Simulation summary

Formula; Space group; Functional; B0 [GPa]
BaGaAlSeS₃; No. 39; DFT-r2SCAN; 33
La₄RuCu₂Au; No. 25; DFT-r2SCAN; 60
Sc₄BiTe₃; No. 65; DFT-PBEsol; 69
Pt2CuIn; P4/mmm; DFT-PBEsol; 199